DFT results

Calculations on rock-salt MgSe (Fm-3m, no. 225) (external pressure of 1.5 GPa) with MACE-MPA-0+D3(BJ) (machine-learned potential) yield a volume of 19 Å³/atom.